DFT results

Compound; Space group; System; Method; Remark; Result
hexagonal gallium nitride; -; lithium–cadmium defect pair (Li_Ga–Cd_Ga); DFT (r2SCAN); the host may rearrange around Cd_Ga–Li_Ga(0); binding energy (positive if bound) for Cd_Ga[0] + Li_Ga[0] -> (Cd_Ga–Li_Ga)[0] 0.27 eV
monoclinic ZrO2; P21/c; Nb on Zr's site next to interstitial O; PBE0; "Nb_Zr–O_i(-3) is lower with its parts further apart; the host may rearrange around Nb_Zr–O_i(-3)"; binding energy (positive if bound) for Nb_Zr[−1] + O_i[−2] -> (Nb_Zr–O_i)[−3] -0.45 eV
monoclinic HfO2; P21/c; Si on Hf's site next to W on Hf's site; hybrid DFT (HSE06); "some electrons of Si_Hf(-2) may be the host's own; some electrons of W_Hf(-3) may be the host's own"; binding energy (positive if bound) for n-type limit, E_F = E_c -0.74 eV
HfZrO4 (HZO); Pc; yttrium–aluminum defect pair (Y_Zr–Al_Zr), an ordered alloy; hybrid DFT (HSE06); "the host may rearrange around Al_Zr–Y_Zr(+1); the host may rearrange around Al_Zr(+1)"; binding energy (positive if bound) for Al_Zr[+1] + Y_Zr[0] -> (Al_Zr–Y_Zr)[+1] 1.27 eV
bixbyite indium oxide; Ia-3; tin–silicon defect pair (Sn_In–Si_In); hybrid DFT (HSE06); -; "binding energy (positive if bound) for Fermi level at the host's own trapped hole's level -0.26 eV; binding energy (positive if bound) for E_F = E_v + E_g/2 -0.26 eV; binding energy (positive if bound) for n-type limit, E_F = E_c -0.26 eV; binding energy (positive if bound) for neutral pair from neutral constituents -0.26 eV"
cubic Y2O3; Ia-3; Si on Y's site next to a vacancy of Y; DFT (r2SCAN); -; binding energy (positive if bound) for Si_Y[+1] + V_Y[−3] -> (Si_Y–V_Y)[−2] 1.43 eV
tungstenite (tungsten disulfide); P63/mmc; vacancy–oxygen defect pair (V_W–O_S); DFT (r2SCAN); -; "binding energy (positive if bound) for O_S[0] + V_W[0] -> (O_S–V_W)[0] 0.33 eV; binding energy (positive if bound) for O_S[0] + V_W[−1] -> (O_S–V_W)[−1] 0.42 eV; binding energy (positive if bound) for O_S[0] + V_W[−2] -> (O_S–V_W)[−2] 0.45 eV"
alpha-quartz SiO2; P3221; Al on Si's site next to Mg on Si's site; PBE0; Al_Si–Mg_Si(-3) may not be converged; binding energy (positive if bound) for Al_Si[−1] + Mg_Si[−2] -> (Al_Si–Mg_Si)[−3] -2.19 eV
4H-silicon carbide; -; fluorine–beryllium defect pair (F_i–Be_Si); DFT (r2SCAN); "the host may rearrange around Be_Si–F_i(+1); Be_Si–F_i can rearrange into a lower defect"; binding energy (positive if bound) for Be_Si[0] + F_i[+1] -> (Be_Si–F_i)[+1] 2.44 eV
zinc-blende SiGe; F-43m; As on Si's site next to P on Ge's site, an ordered alloy; hybrid DFT (HSE06); As_Si–P_Ge can rearrange into a lower defect; "binding energy (positive if bound) for E_F = E_v + E_g/2 -0.50 eV; binding energy (positive if bound) for n-type limit, E_F = E_c 0.58 eV; binding energy (positive if bound) for neutral pair from neutral constituents 0.58 eV"
wurtzite aluminum nitride; -; vacancy–zinc defect pair (V_Al–Zn_Al); PBE0; "Zn_Al–v_Al(-4) may not be converged; Zn_Al–v_Al can rearrange into a lower defect; v_Al can rearrange into a lower defect"; binding energy (positive if bound) for Zn_Al[−1] + V_Al[−3] -> (Zn_Al–V_Al)[−4] -1.44 eV
zinc-blende gallium phosphide; -; vacancy–cadmium defect pair (V_P–Cd_Ga); hybrid DFT (HSE06); v_P can rearrange into a lower defect; "binding energy (positive if bound) for p-type limit, E_F = E_v 1.57 eV; binding energy (positive if bound) for E_F = E_v + E_g/2 1.32 eV; binding energy (positive if bound) for neutral pair from neutral constituents 2.62 eV"
β-gallium oxide; -; hafnium–carbon defect pair (Hf_Ga–C_O); DFT (r2SCAN); "the host may rearrange around C_O–Hf_Ga(+3); the host may rearrange around C_O(+2)"; binding energy (positive if bound) for C_O[+2] + Hf_Ga[+1] -> (C_O–Hf_Ga)[+3] -1.16 eV
theta-alumina; -; silicon–silicon defect pair (Si_Al–Si_Al); hybrid DFT (HSE06); -; "binding energy (positive if bound) for Si_Al[+1] + Si_Al[+1] -> (Si_Al–Si_Al)[+2] -0.41 eV; binding energy (positive if bound) for Si_Al[−1] + Si_Al[+1] -> (Si_Al–Si_Al)[0] 1.41 eV; binding energy (positive if bound) for Si_Al[−1] + Si_Al[−1] -> (Si_Al–Si_Al)[−2] 1.26 eV"
α-beryllium oxide; -; hydrogen–fluorine defect pair (H_i–F_O); hybrid DFT (HSE06); -; "binding energy (positive if bound) for p-type limit, E_F = E_v -0.71 eV; binding energy (positive if bound) for E_F = E_v + E_g/2 0.17 eV; binding energy (positive if bound) for neutral pair from neutral constituents 5.06 eV"
zinc-blende gallium arsenide; -; tin–copper defect pair (Sn_Ga–Cu_Ga); DFT (r2SCAN); -; "binding energy (positive if bound) for Cu_Ga[−1] + Sn_Ga[+1] -> (Cu_Ga–Sn_Ga)[0] 0.37 eV; binding energy (positive if bound) for Cu_Ga[−2] + Sn_Ga[+1] -> (Cu_Ga–Sn_Ga)[−1] 0.59 eV"